DFT results

Crystal & Symmetry & Case & Theory & Result \\
\hline
La$_2$Cu$_2$GeSn & P-6m2 & - & vdW-DF-cx & density of states within about 0.4 eV of the Fermi level 0.537 states/eV per atom \\
Mo3Ru & Pm-3n & neutral Mo-on-Ru antisite, 32-atom cell & GGA-PBEsol & density of states within about 0.4 eV of the Fermi level 1.009 states/eV per atom \\
Ru$_2$YGe$_2$ & I4/mmm & Sb dopant on a Ge site, 1 in 10 & r²SCAN & density of states within about 0.4 eV of the Fermi level 0.472 states/eV per atom \\
Cu$_2$Pt$_9$Mo & P4/mmm & neutral Pt-on-Cu antisite defect, 48-atom cell & r2SCAN+D3(BJ)-ATM & density of states within about 0.4 eV of the Fermi level 0.945 states/eV per atom \\
CoNi3 & P-6m2 & neutral Ni-on-Co antisite, 36-atom cell & GGA-PBEsol & density of states within about 0.4 eV of the Fermi level 1.347 states/eV per atom; spin polarisation near the Fermi level -70.28 %; net spin moment of the cell 31.64 μB; largest spin moment on one atom 1.741 μB \\
GaRuY & P-6m2 & - & SOGGA & density of states within about 0.4 eV of the Fermi level 0.673 states/eV per atom \\
lautite (CuAsS) & Pnma & P dopant on an As site, 1 in 16 & GGA-PBEsol & density of states within about 0.4 eV of the Fermi level 0.107 states/eV per atom \\
NbTaSi$_3$C$_5$ & P3m1 & - & r2SCAN+rVV10 & density of states within about 0.4 eV of the Fermi level 0.307 states/eV per atom \\
LaCuIn & P31m & Sn substituting for In, 1 in 9 & BEEF-vdW & density of states within about 0.4 eV of the Fermi level 0.689 states/eV per atom \\
InZrSeS & R3m & - & HSE & density of states within about 0.4 eV of the Fermi level 0.384 states/eV per atom \\
Y$_5$Se$_5$S$_2$ & C2/m & P dopant on a S site, 1 in 6 & r²SCAN & density of states within about 0.4 eV of the Fermi level 0.140 states/eV per atom \\
famatinite-type Cu$_3$SbSe$_4$ & - & - & vdW-DF-cx & density of states within about 0.4 eV of the Fermi level 0.385 states/eV per atom \\
AlNaSi & P4/nmm & neutral Al-on-Na antisite defect, 24-atom cell & r²SCAN & density of states within about 0.4 eV of the Fermi level 0.175 states/eV per atom \\
MoB & C2/c & Zr dopant on a Mo site, 1 in 14 & AM05 & density of states within about 0.4 eV of the Fermi level 0.425 states/eV per atom \\
Ba3Ir4In4 & I-42m & - & HSE & density of states within about 0.4 eV of the Fermi level 0.602 states/eV per atom \\
CuLa$_6$Se$_5$ & C2/m & neutral Se vacancy (site 3 of 3), 36-atom cell & GGA-PBEsol & density of states within about 0.4 eV of the Fermi level 0.713 states/eV per atom \\
Zn$_4$Pt$_4$La$_3$ & Immm & - & GGA-PBEsol & density of states within about 0.4 eV of the Fermi level 0.507 states/eV per atom \\
AlPt$_9$Nb$_2$ & P4/mmm & Zn dopant on a Pt site (site 3 of 4), 1 in 18 & r2SCAN+D3(BJ) & density of states within about 0.4 eV of the Fermi level 0.712 states/eV per atom \\
AlB2-type MnB$_2$ & P6/mmm & Se dopant on a B site, 1 in 16 & r²SCAN & density of states within about 0.4 eV of the Fermi level 0.314 states/eV per atom; spin polarisation near the Fermi level 11.80 %; net spin moment of the cell 0.958 μB; largest spin moment on one atom 3.486 μB \\
Zn$_2$Cu$_2$Mg$_3$P$_4$ & P-3m1 & neutral Cu-on-Zn antisite defect, 33-atom cell & LDA & density of states within about 0.4 eV of the Fermi level 0.116 states/eV per atom \\
Ga$_3$In$_4$Te$_6$Se & P-1 & neutral Se-on-In antisite defect (next to 1 Se and 5 Te), 28-atom cell & HSE & density of states within about 0.4 eV of the Fermi level 0.341 states/eV per atom \\
Ru$_{12}$Sc$_2$P$_7$ & P-6 & Se dopant on a P site (7-fold site), 1 in 14 & r²SCAN & density of states within about 0.4 eV of the Fermi level 0.447 states/eV per atom \\
Ge8Si5C3 & Cm & neutral Ge-on-C antisite (site 1 of 3), 48-atom cell & r²SCAN & density of states within about 0.4 eV of the Fermi level 0.082 states/eV per atom \\
Co$_2$CrGe Heusler alloy & - & neutral Ge vacancy, 32-atom cell & r²SCAN & density of states within about 0.4 eV of the Fermi level 0.622 states/eV per atom; spin polarisation near the Fermi level 72.47 %; net spin moment of the cell 28.11 μB; largest spin moment on one atom 2.208 μB \\